Computed values

| compound | space group | method | remark | total-energy difference E − E(ordered P2) [meV per atom] |
|---|---|---|---|---|
| ordered In0.5Al0.25Ga0.25P0.5As0.5 | No. 1 | rMS-RPBEl | doubtful: it includes the strain energy of another functional's geometry | 5.533 |
| Hf2ZrSnS8 | C2/m | BEEF-vdW | doubtful: it includes the strain energy of another functional's geometry | 0.024 |